First-principles data

Formula  Space group  System  Functional  Remark  E_vac − E_VBM [eV]
Cd2Zn3Se2Te3  Cm  (010) surface, 8.6 Å film  r²SCAN+D3(BJ)  -  5.7
half-Heusler ZrPdGe  F-43m, no. 216  (110) face, film thickness 10.8 Å  r2SCAN  -  4.0
MgHg2Se3  Imm2, no. 44  (100) face, film thickness 10.8 Å  HSE06  -  6.1
beryllium diphosphide  P21/c, no. 14  (001) face, film thickness 10.3 Å  r2SCAN  -  5.3
CsLiI2  P4/nmm, no. 129  (100) face, film thickness 11.0 Å  PBEsol  -  5.8
AgCdAlTe3  Cm, no. 8  (010) face, film thickness 11.1 Å  r2SCAN  -  5.4
CdAs2  P41212  (001) surface, 5.1 Å film  r²SCAN+D3(BJ)  -  4.8
beta-Sr2GeN2  -  (110) face, film thickness 4.8 Å  HSE06  -  3.2
HfTeHI  R3m  sheet, 1 layer  TASK  doubtful  4.3
orthorhombic beryllium silicon nitride  -  (100) face, film thickness 10.0 Å  HSE06  -  6.5
post-perovskite magnesium metagermanate  Cmcm, no. 63  (110) face, film thickness 5.4 Å  PBEsol  -  5.9
silicon ditelluride  -  neutral Te vacancy (V_Te) (site 2 of 2) in a sheet, 24-atom simulation cell  HSE12  -  5.8
CdI2-type calcium diiodide  -  ultrathin sheet, 2-layer-thick film  HSE06+D3  -  7.4
Rb2NaRhCl6  P-3m1, no. 164  (10-10) face, film thickness 18.0 Å  HSE06  -  6.5
MnGa2O4  C2/m  (010) surface, 4.5 Å film  HSE06  not the ground state  5.4
InGaPAs  Pmm2  (010) surface, 10.2 Å film  r2SCAN  -  5.1
Ti2Mo3S10  Cm  sheet, 1 layer  r²SCAN+D3(BJ)  -  6.3
Ga3Al2P4Sb  Cm, no. 8  (010) face, film thickness 3.9 Å  HISS  -  6.3
scandium sesquitelluride  Fddd, no. 70  (100) face, film thickness 8.1 Å  LDA  -  5.2
LaTlSSe  R3m, no. 160  (11-20) face, film thickness 6.4 Å  HSE06  -  4.6
In4P3As  P3m1  (11-20) surface, 8.4 Å film  r2SCAN  -  5.5
Al5As2Sb3  R3m, no. 160  (11-20) face, film thickness 4.2 Å  HISS  -  6.0
Ag2GeTe3  Cmc21, no. 36  (010) face, film thickness 7.6 Å  PBEsol  -  5.0
CaFAt  P4/nmm, no. 129  ultrathin sheet, 3-layer-thick film  LDA  -  6.1
InSbTe3  Pnma  sheet, 2 layers  rVV10  -  5.1
Cd2SeTe  P4/nmm, no. 129  (100) face, film thickness 4.2 Å  r²SCAN+D4  -  5.0
AlAsSiS  -  Al-site Ga (Ga_Al) in a sheet, site fraction 1/12  GAM  doubtful  5.7
SrIn2SnO6  -  slab cut parallel to the (11-20) plane, around 11 Å in thickness, indices relative to the ordered structure's axes, outermost O exchanged for S  HSE06  -  7.2
MgCdZnS3  P63mc, no. 186  (10-10) face, film thickness 6.9 Å  EV93  -  4.2
Ga2GeTe  I-42d, no. 122  (110) face, film thickness 16.8 Å  HISS  -  5.1
Si2GeSn  Fmm2, no. 42  (010) face, 19.4-Å-thick slab passivated with hydrogen  PBEsol  -  4.2
InGa2Te3  -  neutral Ga antisite on the Te site (Ga_Te) (site 6 of 6) in a sheet, 36-atom simulation cell  HSE06  doubtful  5.1